{"compound": "ordered GaTe0.5Se0.5", "space_group": "P63mc", "method": "HSE06+D3", "mean electron effective mass [electron masses]": 0.15}
{"compound": "ordered Mg2Si0.75Ge0.25O4", "space_group": "Pm", "method": "OFR2", "mean electron effective mass [electron masses]": 0.44}